Computed values

We ran optB86b-vdW on a bilayer of BiTeI (Te-Bi-I from the bottom) on BiTeI (I-Bi-Te from the bottom) in AcB AcB stacking (registry given bottom first, anions in caps) (remark: not checked against measurements; sensitive to the choice of valence shells) and found that its E_rel (reference: AcB CbA stacking) is -30.52 meV per unit cell and its interlayer distance between facing atomic planes is 2.943 Å. When a bilayer of BiTeBr (Te-Bi-Br from the bottom) on BiTeBr (Br-Bi-Te from the bottom) midway between AcB CbA and AcB AcB stacking (sites lettered from the bottom, anions in capitals) is calculated with optB86b-vdW (remark: not checked against measurements; sensitive to the choice of valence shells), the E_rel (reference: AcB CbA stacking) is 14.69 meV per unit cell and the interlayer distance between facing atomic planes is 3.308 Å.